Formula	Space group	Case	Functional	Remark	Result
C1 Si2 Sn1	Ama2, orthorhombic	-	PBEsol	-	DOS near EF (about ±0.4 eV) 0.301 states/eV per atom; maximum phonon frequency at Γ (simulation cell) 715.2 1/cm
Pd9Au2Zn	P4/mmm	-	HSE06	-	DOS near EF (about ±0.4 eV) 0.704 states/eV per atom
Ge1 Nb4 Se8	P-1, triclinic	point defect V_{Se}⁰ (site 1 of 4), simulation box of 26 atoms	HSE12	-	DOS near EF (about ±0.4 eV) 0.242 states/eV per atom
Ir4Ga3Al	P4/mmm	neutral Ir-on-Al antisite, 32-atom cell	r2SCAN	-	DOS near EF (about ±0.4 eV) 0.389 states/eV per atom
Ag1 Bi1 Zn1	C2/m, monoclinic	point defect Bi_{Ag}⁰, simulation box of 24 atoms	HSE06	-	DOS near EF (about ±0.4 eV) 0.270 states/eV per atom
Zr2Ti3NbN6	Pm	neutral Zr-on-Ti antisite (site 1 of 3), 24-atom cell	rev-vdW-DF2	-	DOS near EF (about ±0.4 eV) 0.376 states/eV per atom
Fe1 Ge4 La2 Ni1	Amm2, orthorhombic	point defect V_{Ni}⁰, simulation box of 32 atoms	r2SCAN	-	DOS near EF (about ±0.4 eV) 0.507 states/eV per atom; spin polarisation near the Fermi level -20.10 %; net magnetic moment of the simulation cell (spin only) 9.81 Bohr magnetons; largest local magnetic moment (spin contribution) 2.452 Bohr magnetons
C3 Si7	Cm, monoclinic	-	SG4	-	DOS near EF (about ±0.4 eV) 0.196 states/eV per atom
Ag2 In3 La3 Rh1	P31m, trigonal	point defect In_{Ag}⁰, simulation box of 27 atoms	PBEsol	-	DOS near EF (about ±0.4 eV) 0.832 states/eV per atom
Ag1 As2 Cu1 O2 Th2	P-4m2, tetragonal	-	MS1	-	DOS near EF (about ±0.4 eV) 0.038 states/eV per atom
Mo11 V1	Immm, orthorhombic	-	PBEsol	-	DOS near EF (about ±0.4 eV) 0.602 states/eV per atom; VRH shear modulus G 121.6 GPa; Young's modulus E in the Hill approximation 317.8 GPa; Hill-averaged Poisson ratio 0.307; polycrystalline longitudinal elastic wave velocity vl 6.569 km/s; vt (polycrystal) 3.465 km/s
Ir2 Mn1 Mo1	P4/mmm, tetragonal	point defect Nᵢ⁰, simulation box of 32 atoms	BEEF-vdW	-	DOS near EF (about ±0.4 eV) 0.686 states/eV per atom; spin polarisation near the Fermi level -7.24 %; largest local magnetic moment (spin contribution) 1.776 Bohr magnetons
Cr3Si-type Nb₃Pt	-	point defect Ru_{Nb}, 1-in-24 replacement	TM	-	DOS near EF (about ±0.4 eV) 1.051 states/eV per atom
La1 Ni8 Ti15	Imm2, orthorhombic	-	HSE06	-	DOS near EF (about ±0.4 eV) 0.845 states/eV per atom
Mg2 Pd3 Y1	P4/mmm, tetragonal	-	r²SCAN+D3(BJ)	-	DOS near EF (about ±0.4 eV) 0.402 states/eV per atom
B1 Ge2 Mn6	P31m, trigonal	point defect V_{Ge}⁰, simulation box of 27 atoms	r²SCAN+rVV10	-	DOS near EF (about ±0.4 eV) 0.505 states/eV per atom; spin polarisation near the Fermi level -32.69 %; net magnetic moment of the simulation cell (spin only) 58.62 Bohr magnetons; largest local magnetic moment (spin contribution) 3.677 Bohr magnetons
L12 TiPd₃	Pm-3m, cubic	vanadium dopant on a Ti site, 1-in-8 replacement	WC	doubtful	DOS near EF (about ±0.4 eV) 0.540 states/eV per atom; net magnetic moment of the simulation cell (spin only) 1.857 Bohr magnetons
Au1 Bi2 Y1	P4/mmm, tetragonal	-	LDA	-	DOS near EF (about ±0.4 eV) 0.505 states/eV per atom
Hf2 Rh4 Sc1 Zn1	R-3m, rhombohedral	-	optPBE-vdW	-	DOS near EF (about ±0.4 eV) 0.579 states/eV per atom
VIr3	Pm-3m	Ti substituting for V, 1 in 8	r2SCAN	-	DOS near EF (about ±0.4 eV) 0.547 states/eV per atom
Al5 As1 Ga3 N7	Cm, monoclinic	point defect V_{Al}⁰ (site 5 of 5), simulation box of 32 atoms	LDA	-	DOS near EF (about ±0.4 eV) 0.220 states/eV per atom
AgCu2Cl4	P-42m	Zn substituting for Cu, 1 in 8	HSE06	doubtful: the cells may be in different spin or electronic states, so their differences needn't come from the stated change	DOS near EF (about ±0.4 eV) 0.133 states/eV per atom; spin polarisation near the Fermi level -74.73 %; largest local magnetic moment (spin contribution) 0.584 Bohr magnetons
Mn1 Pd7	Fm-3m, cubic	-	PBEsol	not the ground state	DOS near EF (about ±0.4 eV) 1.239 states/eV per atom; spin polarisation near the Fermi level -0.89 %; largest local magnetic moment (spin contribution) 4.085 Bohr magnetons
In2 La1 Pd3	P6₃/mmc, hexagonal	point defect Cd_{In}, with 25% cadmium	PBEsol	-	DOS near EF (about ±0.4 eV) 0.525 states/eV per atom